{"compound": "HoMo2SbO9", "space_group": "C2/c, #15", "method": "DFT (r2SCAN)", "valence-band hole effective mass at an angle of 15° to a [mₑ]": 6.6, "hole effective mass mh* at 15° from the (001) normal [mₑ]": 17}
{"compound": "C2H6N2O", "space_group": "P212121", "method": "r²SCAN+rVV10", "shortest H–O distance [angstrom]": 1.00, "shortest H–N distance [angstrom]": 1.01, "shortest C–H distance [angstrom]": 1.09, "shortest C–N distance [angstrom]": 1.30}
{"compound": "Ca6Bi3P", "space_group": "C2/m, #12", "method": "r²SCAN+rVV10", "computed minimum direct band gap with spin-orbit coupling [eV]": 0.86}
{"compound": "MgAs2Se4", "space_group": "C2/m, #12", "method": "DFT (r2SCAN)", "As quadrupolar coupling constant CQ (absolute value) [MHz]": 15.8, "highest NQR transition frequency for As [MHz]": 8.28}
{"compound": "Co4GaS8", "space_group": "F-43m, #216", "method": "DFT (r2SCAN)", "ε2^inter(3 eV)": 7.6, "ε2^inter(5 eV)": 6.6}
{"compound": "Ca2Pt2Al3Sn", "space_group": "Cm", "method": "DFT (r2SCAN)", "(ρλ)_max (worst transport axis) [×10⁻¹⁶ Ω m²]": 22.2}
{"compound": "CsCuIF", "space_group": "P3m1", "method": "r²SCAN+rVV10", "effective mass of electrons [mₑ]": 0.27}
{"compound": "YRh2Al5", "space_group": "Immm", "method": "DFT (r2SCAN)", "atomic volume [Å^3/atom]": 17.4}
{"compound": "K2Mn3(HPO3)4", "space_group": "R-3m, #166", "method": "r²SCAN+U", "K 3p orbital occupancy per atom": 6.0, "potassium 3p band centre (filled states only, valence band top at zero) [eV]": -12.27, "Mn 3d orbital occupancy per atom": 5.2, "manganese 3d band centre (filled states only, valence band top at zero) [eV]": -2.05, "H 1s orbital occupancy per atom": 1.1, "hydrogen 1s band centre (filled states only, valence band top at zero) [eV]": -4.87}
{"compound": "Fe11Co5", "space_group": "P4/mmm, #123", "method": "DFT (r2SCAN)", "atomic volume [Å^3/atom]": 11.4}
{"compound": "Ba3Zn2As2P2", "space_group": "C2/m, #12", "method": "r²SCAN+rVV10", "solar absorptance of an opaque sample [%]": 67, "luminous transmittance of a 10 nm thick film [%]": 41, "hyperbolic bandwidth [eV]": 0.14, "average imaginary part of the interband relative permittivity (800–2500 nm)": 1.1}
{"compound": "LaMgAg4Zn2", "space_group": "R-3m, #166", "method": "DFT (r2SCAN)", "shortest Mg–Ag distance [angstrom]": 2.66, "shortest Ag–Zn distance [angstrom]": 2.69, "shortest La–Ag distance [angstrom]": 3.19}